{"formula": "In3P2As", "sg": "Imm2", "xc": "PBEsol", "remark": "doubtful: the gap is so narrow that the bands may be inverted", "hole mass (harmonic mean over directions) [m_e]": 0.056}
{"formula": "NaIBr2", "sg": "R-3m", "xc": "HSE06", "calculated smallest direct gap [eV]": 2.302}